Simulation summary

PBEsol on HSE06 geometries run on wurtzite GaN (space group P63mc), P on N's site next to interstitial N, charge 0, spin 1/2, about Cs symmetry, nucleus: Ga with 4 N at 1.90 to 1.94 Å and 1 P at 2.67 Å, 2.67 Å from the atom with the most spin, mean of 2 alike finished: ⁶⁹Ga nuclear quadrupole coupling eQV_zz/h = 34.0 MHz, site spin magnetisation (Voronoi-cell integration) = 0.014 electrons